First-principles data

Crystal; Symmetry; Case; Functional; Remark; Substitution energy [eV]
ZrPd2Cu; Pmmn; Ti substituting for Zr, 1 in 8; r²SCAN+SOC; doubtful: it includes the strain energy of another functional's geometry; 0.50
chalcopyrite AgAlSe2; I-42d; Te substituting for Se, 1 in 16; DFT-HSE06; -; 0.66
Y4N3; #221; C on the N site, 1 in 24; DFT-r2SCAN; doubtful; 2.63
Ti6Al2O; #225; W on the Ti site, 1 in 24; TM; doubtful: it includes the strain energy of another functional's geometry; 1.06
HfTiSe3Te; P21/m; Sb substituting for Ti, 1 in 4; rVV10; -; 2.62
Ca2RhAgN; #123; Zr on the Ca site, 1 in 12; r²SCAN+D3(BJ)-ATM; -; 0.03
Pd5CuIn2; #55; Ag on the Cu site, 1 in 4; DFT-r2SCAN; -; 0.12
Cs2HfBrI5; I4mm; Rb substituting for Cs, 1 in 8; DFT-PBEsol; -; 0.29
MgNi4O8; #166; Se on the O site (3-fold site), 1 in 16; vdW-DF2; "not the ground state; doubtful: it includes the strain energy of another functional's geometry"; 1.60
ZnGeO3; Pnma; Ti substituting for Ge, 1 in 8; r²SCAN+D3(BJ)-ATM; -; -4.59
IrRh7; #225; Ni on the Ir site, 1 in 4; DFT-r2SCAN; -; 0.16
ScCoBN; #129; In on the Sc site, 1 in 8; DFT-r2SCAN; -; 5.05